Simulation summary

Compound, Case, Theory, Remark, Result
amorphous In-Ga-Zn-O (In:Ga:Zn = 2:1:1), "O atom (bonded to 2 In, 1 Ga and 1 Zn at 1.92 to 2.33 Å), quenched structure 6, no defects", r²SCAN with semicore states, such values missed their lab check; a learned potential made the glass, ¹⁷O quadrupolar coupling constant C_Q 2.61 MHz
amorphous In-Ga-Zn-O (In:Ga:Zn = 3:1:2), "O atom (bonded to 2 In, 1 Ga and 1 Zn; 2.87 Å from the defect) at an O vacancy (charge +2; the missing O was bonded to 2 In and 2 Zn; nearest metals Zn at 1.9 Å, In at 2.2 Å, In at 2.3 Å, Zn at 2.5 Å and In at 3.6 Å)", LAK on r²SCAN geometries, such values missed their lab check; a learned potential made the glass, ¹⁷O quadrupolar coupling constant C_Q -1.50 MHz
amorphous InGaZnO4 of low density (5.53 g/cm³), "O atom (bonded to 2 Ga and 1 Zn; 2.84 Å from the defect) at interstitial H (charge -1; as H on metal; nearest metals Ga at 1.7 Å, Ga at 2.0 Å, Zn at 2.9 Å, Ga at 2.9 Å and Ga at 3.4 Å)", DFT (r2SCAN), such values missed their lab check; a learned potential made the glass; usually not the lowest form at this charge; includes a lasting rearrangement of the glass, ¹⁷O quadrupolar coupling constant C_Q 5.82 MHz; η (EFG) 0.56
amorphous In-Ga oxide (In:Ga = 1:1), "O atom (bonded to 2 In and 1 Ga at 1.85 to 2.16 Å), defect-free, quenched sample 3", r²SCAN with semicore states, such values missed their lab check; a learned potential made the glass, ¹⁷O quadrupolar coupling constant C_Q 3.93 MHz
Ga2O3 in the amorphous phase, "O atom (bonded to 3 Ga; 3.25 Å from the defect) at interstitial H (charge +1; as a hydroxyl; nearest metals Ga at 2.2 Å, Ga at 2.3 Å, Ga at 2.6 Å, Ga at 2.9 Å and Ga at 2.9 Å)", HSE06 on r²SCAN geometries, such values missed their lab check; a learned potential made the glass; includes a lasting rearrangement of the glass, ¹⁷O quadrupolar coupling constant C_Q 5.54 MHz
amorphous In-Ga-Zn-O (In:Ga:Zn = 1:3:6), "O atom (bonded to 1 Ga and 3 Zn; 3.05 Å from the defect) at interstitial H (charge -1; as H on metal; nearest metals Ga at 1.6 Å, Zn at 2.0 Å, Zn at 2.1 Å, Zn at 3.2 Å and Zn at 3.3 Å)", LAK on r²SCAN geometries, such values missed their lab check; a learned potential made the glass; usually not the lowest form at this charge, ¹⁷O quadrupolar coupling constant C_Q 2.44 MHz
amorphous In-Ga-Zn oxide (In:Ga:Zn = 4:1:1), "O atom (bonded to 2 In and 1 Ga; 2.70 Å from the defect) at interstitial H (charge +1; as a hydroxyl; nearest metals Ga at 2.4 Å, In at 2.7 Å, In at 2.7 Å, Ga at 2.9 Å and Ga at 3.1 Å)", LAK on r²SCAN geometries, such values missed their lab check; a learned potential made the glass, ¹⁷O quadrupolar coupling constant C_Q 4.55 MHz
amorphous In-Ga-Zn-O (In:Ga:Zn = 3:2:1), "O atom (neighbours Ga at 1.92 Å (which has 5 O), In at 2.09 Å (5 O), In at 2.16 Å (6 O), In at 2.47 Å (5 O); 3.69 Å from the defect) at an O vacancy (charge +2; the missing O was bonded to 2 In and 2 Ga; nearest metals In at 2.2 Å, Ga at 2.2 Å, Ga at 2.3 Å, In at 2.4 Å and In at 3.0 Å)", HSE06 on r²SCAN geometries, such values missed their lab check; a learned potential made the glass; includes a lasting rearrangement of the glass, ¹⁷O quadrupolar coupling constant C_Q 3.32 MHz; η (EFG) 0.62